{"formula": "tetragonal BInLi₂S₄", "sg": "I4̄, No. 82", "xc": "MACE-MPA-0+D3(BJ) (machine-learned potential)", "lowest optical phonon frequency at Γ (imaginary shown as negative) [cm⁻¹]": 99.83}